| formula | symmetry | theory | result |
|---|---|---|---|
| Zn2Cd3SeSTe3 | Cm | PET-MAD-S 1.6 (machine-learned potential) | modulus of rigidity (Hill average) 17.99 GPa; E_VRH 47.73 GPa; Poisson's ratio (Voigt–Reuss–Hill average) 0.327; longitudinal wave velocity of the polycrystalline aggregate 3.558 km s⁻¹; S-wave velocity of the polycrystalline material 1.804 km s⁻¹; Debye temperature from elastic constants 196.2 K |
| HfW3 | P4/mmm | HSE06 | density of states within about 0.2 eV of the Fermi energy 0.724 states/eV per atom; Fermi velocity averaged over the Fermi surface 6.146 10⁵ m/s |